{"formula": "hexagonal AuAg3(0001) surface", "sg": "P63/mmc, #194", "case": "9.4-Å-thick slab", "xc": "PBEsol", "work function [eV]": 4.61}
{"formula": "orthorhombic HfPtSi2(100) surface", "sg": "Pmn21, #31", "case": "8.2-Å-thick slab", "xc": "PBE", "work function [eV]": 4.23}
{"formula": "monoclinic FeNbSe4", "sg": "Cm, #8", "case": "2D form, 3-layer", "xc": "LDA", "remark": "doubtful", "work function [eV]": 5.00}
{"formula": "monoclinic AgIn(100) surface", "sg": "C2/m, #12", "case": "14.4-Å-thick slab", "xc": "rev-vdW-DF2", "work function [eV]": 4.23}
{"formula": "TaMoSe4", "case": "2D form", "xc": "r2SCAN", "work function [eV]": 5.57}
{"formula": "fcc cobalt(111) surface", "case": "10.0-Å-thick slab", "xc": "PBEsol", "work function [eV]": 5.20, "experimental value": "Co (fcc, Fm-3m): work function = 5 eV"}
{"formula": "rhombohedral cobalt aluminide(10-10) surface", "sg": "R-3m, #166", "case": "5.4-Å-thick slab", "xc": "PBE", "work function [eV]": 4.00}
{"formula": "covellite copper(II) sulfide(0001) surface", "case": "22.0-Å-thick slab", "xc": "PBE", "work function [eV]": 3.74}